Computed values

Ca3RhSn3 in C2/m was studied in HSE06 (remark: doubtful: it includes the strain energy of another functional's geometry), where its energy of formation equals -0.73 eV/atom. cubic TbMg in Pm-3m was studied in PBEsol, where its energy of formation equals -0.06 eV/atom. Within MACE-MPA-0 (machine-learned potential), rhombohedral GaTi3O6 in R3 is found to have an energy of formation of -2.73 eV/atom. monoclinic Al5InN3As3 in Cm was studied in PBEsol, where its energy of formation equals -0.46 eV/atom.